First-principles data

formula & symmetry & method & result \\
\hline
Fe3Ni & Immm & r²SCAN & nearest neighbours (Fe–Fe) 2.47 Å; nearest neighbours (Fe–Ni) 2.47 Å \\
Cs3SnPS7 & P-1 & r2SCAN+rVV10 & nearest neighbours (P–S) 1.99 Å; nearest neighbours (S–S) 2.05 Å; nearest neighbours (Sn–S) 2.33 Å; nearest neighbours (Cs–S) 3.44 Å \\
TiNbCu & P4/nmm & r²SCAN & nearest neighbours (Cu–Cu) 2.59 Å; nearest neighbours (Ti–Cu) 2.66 Å; nearest neighbours (Nb–Nb) 2.78 Å \\
(N2H6)(H2PO4)2 & P21/c & r2SCAN+rVV10 & nearest neighbours (H–O) 1.00 Å; nearest neighbours (N–H) 1.05 Å; nearest neighbours (P–O) 1.51 Å \\
monoclinic rubidium dihydrogen orthophosphate & P21/c & r²SCAN & nearest neighbours (H–O) 1.02 Å; nearest neighbours (P–O) 1.51 Å; nearest neighbours (Rb–O) 2.98 Å \\
Ru5Si3 & Pbam & r²SCAN & nearest neighbours (Ru–Si) 2.37 Å \\
RbKS & Pnma & r2SCAN+rVV10 & nearest neighbours (K–S) 3.11 Å; nearest neighbours (Rb–S) 3.36 Å \\
MnCoNiIn & F-43m & r²SCAN & nearest neighbours (Mn–Co) 2.60 Å; nearest neighbours (Ni–In) 2.60 Å \\
VMoGaC & P63mc & r²SCAN & nearest neighbours (V–C) 2.02 Å; nearest neighbours (Mo–C) 2.11 Å; nearest neighbours (V–Ga) 2.68 Å \\
Na4PrEr3S8 & R-3m & r²SCAN & nearest neighbours (Er–S) 2.73 Å; nearest neighbours (Pr–S) 2.83 Å; nearest neighbours (Na–S) 2.85 Å \\
K2TeClF5 & P21/c & r²SCAN & nearest neighbours (Te–F) 1.91 Å; nearest neighbours (K–F) 2.64 Å; nearest neighbours (K–Cl) 3.08 Å \\
Ba3ZrNb5O12 & P4/nmm & r²SCAN & nearest neighbours (Nb–O) 1.95 Å; nearest neighbours (Zr–O) 2.02 Å; nearest neighbours (Ba–O) 2.84 Å \\
Ir2Cu3Zn3 & Pmmm & r²SCAN & nearest neighbours (Cu–Cu) 2.53 Å; nearest neighbours (Cu–Zn) 2.54 Å; nearest neighbours (Ir–Zn) 2.55 Å \\
Ba2Cu3Si5 & Ibam & r²SCAN & nearest neighbours (Cu–Si) 2.46 Å; nearest neighbours (Si–Si) 2.47 Å; nearest neighbours (Ba–Si) 3.28 Å \\
AcRh2Sn & R-3m & r²SCAN & nearest neighbours (Rh–Sn) 2.68 Å; nearest neighbours (Ac–Rh) 3.12 Å \\
AgP4N7 & Pmn21 & r²SCAN & nearest neighbours (P–N) 1.58 Å; nearest neighbours (Ag–N) 2.42 Å \\
NiRuIr3 & P21/m & r²SCAN & nearest neighbours (Ni–Ru) 2.62 Å; nearest neighbours (Ru–Ir) 2.62 Å \\
TiAl3-type Pd3Tl & I4/mmm & r²SCAN & nearest neighbours (Pd–Pd) 2.82 Å; nearest neighbours (Pd–Tl) 2.82 Å \\
Co2NiPd6 & Fmmm & r²SCAN & nearest neighbours (Co–Pd) 2.61 Å; nearest neighbours (Ni–Pd) 2.61 Å \\
BaCuAl3 & I4mm & r²SCAN & nearest neighbours (Cu–Al) 2.57 Å; nearest neighbours (Al–Al) 2.74 Å; nearest neighbours (Ba–Al) 3.36 Å \\
LaPd2ZnAl & I-4m2 & r²SCAN & nearest neighbours (Pd–Al) 2.55 Å; nearest neighbours (Pd–Zn) 2.55 Å; nearest neighbours (La–Pd) 3.24 Å \\
Sr2Pd3PtSi4 & P-4m2 & r²SCAN & nearest neighbours (Pd–Si) 2.47 Å; nearest neighbours (Pt–Si) 2.47 Å; nearest neighbours (Sr–Pd) 3.26 Å \\
Cs2TaSI5 & I4mm & r2SCAN+rVV10 & nearest neighbours (Ta–S) 2.18 Å; nearest neighbours (Ta–I) 2.79 Å; nearest neighbours (Cs–I) 3.99 Å \\
Rb3Li2PuBr9 & P-3m1 & r2SCAN+rVV10 & nearest neighbours (Li–Br) 2.47 Å; nearest neighbours (Pu–Br) 2.74 Å; nearest neighbours (Rb–Br) 3.52 Å \\